[r²SCAN] Mo at the Σ3 (112)[1-10] symmetric tilt grain boundary in fcc Rh, substituting on the most open Rh site, one solute atom per 0.71 nm² (remark: this method missed its lab check): E_seg relative to a substitutional site in bulk Rh (negative if bound) = 0.26 eV